Simulation summary

Q: What does r²SCAN give for BaAuIn3 (I4mm)?
A: The shortest Au–In bond length is 2.74 angstrom and the shortest Ba–In bond length is 3.64 angstrom.

Task: estimate the r²SCAN result for orthorhombic W5Mo6Cr (Immm, #71).
Answer: shortest W–Mo bond length 2.69 angstrom and shortest Mo–Cr bond length 2.70 angstrom

Q: What does r2SCAN+U give for FrFe(SeO4)2 (R-3)?
A: The shortest Se–O bond length is 1.62 angstrom, the shortest Fe–O bond length is 2.01 angstrom and the shortest Fr–O bond length is 3.20 angstrom.

Q: What does r2SCAN+rVV10 give for triclinic AsS5Cl (P1, #1)?
A: The NN S–S separation is 2.04 angstrom and the shortest As–Cl bond length is 2.21 angstrom.

Task: estimate the r²SCAN result for trigonal Hg3ZrSe2F6 (P-3m1, #164).
Answer: shortest Zr–F bond length 2.02 angstrom and shortest Hg–Se bond length 2.50 angstrom

Task: estimate the r²SCAN result for rhombohedral Au2InBi (R-3m, #166).
Answer: shortest Au–In bond length 2.82 angstrom and shortest Au–Bi bond length 2.96 angstrom

Task: estimate the r2SCAN+rVV10 result for YAgTe2 (Amm2).
Answer: shortest Ag–Te bond length 2.86 angstrom and shortest Y–Te bond length 3.08 angstrom

Task: estimate the r2SCAN+U result for tetragonal LiAc2CoO6 (I4/mmm, #139).
Answer: shortest Co–O bond length 1.84 angstrom, shortest Li–O bond length 2.04 angstrom and shortest Ac–O bond length 2.74 angstrom

Q: What does r²SCAN give for monoclinic Cu6Ga2Al (C2/m, #12)?
A: The shortest Cu–Ga bond length is 2.48 angstrom and the shortest Cu–Al bond length is 2.55 angstrom.

Q: What does r2SCAN+rVV10 give for triclinic C22H34Al2N2 (P-1, #2)?
A: The shortest H–C bond length is 1.08 angstrom, the shortest N–C bond length is 1.29 angstrom, the NN C–C separation is 1.38 angstrom and the shortest Al–C bond length is 1.99 angstrom.

Q: What does r2SCAN+rVV10 give for monoclinic Ba2SrCaS4 (P2/m, #10)?
A: The shortest Ca–S bond length is 2.95 angstrom, the shortest Sr–S bond length is 3.00 angstrom and the shortest Ba–S bond length is 3.12 angstrom.

Q: What does r²SCAN give for orthorhombic Ba8Pd3Au2 (Cmmm, #65)?
A: The shortest Ba–Pd bond length is 3.31 angstrom and the shortest Ba–Au bond length is 3.39 angstrom.

Q: What does r²SCAN give for tetragonal CoRuIr2 (P4/mmm, #123)?
A: The shortest Co–Ir bond length is 2.60 angstrom and the shortest Ru–Ir bond length is 2.68 angstrom.

Q: What does r²SCAN give for tetragonal Ni4Ir (I4/m, #87)?
A: The NN Ni–Ni separation is 2.49 angstrom and the shortest Ni–Ir bond length is 2.52 angstrom.

Task: estimate the r²SCAN result for monoclinic Ca5Ag12Zn2 (C2/m, #12).
Answer: NN Ag–Ag separation 2.74 angstrom, shortest Ag–Zn bond length 2.78 angstrom and shortest Ca–Ag bond length 2.99 angstrom

Task: estimate the r2SCAN+U result for monoclinic Sr4LaMn5O13 (P2/m, #10).
Answer: shortest Mn–O bond length 1.87 angstrom, shortest Sr–O bond length 2.54 angstrom and shortest La–O bond length 2.66 angstrom

Q: What does r2SCAN+rVV10 give for trigonal La3PTe2 (P-3m1, #164)?
A: The shortest La–P bond length is 3.00 angstrom and the shortest La–Te bond length is 3.21 angstrom.

Task: estimate the r²SCAN result for tetragonal YbSb2O4Cl (P4/mmm, #123).
Answer: shortest Sb–O bond length 2.15 angstrom, shortest Yb–O bond length 2.32 angstrom and shortest Sb–Cl bond length 3.29 angstrom

Q: What does r²SCAN give for Y3Mg3RhPd2 (P-62m)?
A: The shortest Mg–Rh bond length is 2.70 angstrom, the shortest Mg–Pd bond length is 2.86 angstrom and the shortest Y–Rh bond length is 3.00 angstrom.

Q: What does r²SCAN give for orthorhombic Ni2AlSi3 (C222_1, #20)?
A: The shortest Ni–Al bond length is 2.37 angstrom and the shortest Ni–Si bond length is 2.37 angstrom.

Task: estimate the r²SCAN result for Ba2CePoO6 (R-3).
Answer: shortest Ce–O bond length 2.24 angstrom, shortest Po–O bond length 2.24 angstrom and shortest Ba–O bond length 2.71 angstrom

Q: What does r²SCAN give for tetragonal EuPd2In7 (I4/mmm, #139)?
A: The shortest Pd–In bond length is 2.74 angstrom and the shortest Eu–In bond length is 3.28 angstrom.

Q: What does r²SCAN give for BaCeSn2S6 (Pmc21)?
A: The shortest Sn–S bond length is 2.44 angstrom, the shortest Ce–S bond length is 2.87 angstrom and the shortest Ba–S bond length is 3.14 angstrom.

Task: estimate the r2SCAN+rVV10 result for Sr4GaBi4 (P42/nmc).
Answer: shortest Ga–Bi bond length 2.77 angstrom and shortest Sr–Ga bond length 3.26 angstrom

Task: estimate the r²SCAN result for YScAg2Ge2 (P3m1).
Answer: shortest Ag–Ge bond length 2.60 angstrom, shortest Sc–Ag bond length 2.89 angstrom and shortest Y–Ge bond length 2.95 angstrom

Q: What does r²SCAN give for tetragonal BaMgRhGa2 (P4/mmm, #123)?
A: The shortest Rh–Ga bond length is 2.43 angstrom, the shortest Mg–Rh bond length is 2.50 angstrom and the shortest Ba–Mg bond length is 3.43 angstrom.

Q: What does r2SCAN+U+rVV10 give for Cs3Cu2MnCl9 (P-3m1)?
A: The shortest Cu–Cl bond length is 2.44 angstrom, the shortest Mn–Cl bond length is 2.48 angstrom and the shortest Cs–Cl bond length is 3.48 angstrom.

Task: estimate the r2SCAN+rVV10 result for monoclinic Co3PtSe8 (C2/m, #12).
Answer: shortest Co–Se bond length 2.36 angstrom and shortest Pt–Se bond length 2.48 angstrom

Q: What does r²SCAN give for Cs2KGa9 (I-4m2)?
A: The NN Ga–Ga separation is 2.44 angstrom, the shortest K–Ga bond length is 3.59 angstrom and the NN Cs–Cs separation is 3.68 angstrom.

Q: What does r²SCAN give for orthorhombic LaIrGe2 (Immm, #71)?
A: The shortest Ir–Ge bond length is 2.49 angstrom, the NN Ge–Ge separation is 2.53 angstrom, the shortest La–Ge bond length is 3.05 angstrom and the shortest La–Ir bond length is 3.25 angstrom.

Q: What does r²SCAN give for Sc2Au6Zn (P42/mnm)?
A: The shortest Au–Zn bond length is 2.70 angstrom and the shortest Sc–Au bond length is 2.83 angstrom.

Task: estimate the r²SCAN result for tetragonal Zr2In5 (P4/mbm, #127).
Answer: shortest Zr–In bond length 3.06 angstrom and NN In–In separation 3.08 angstrom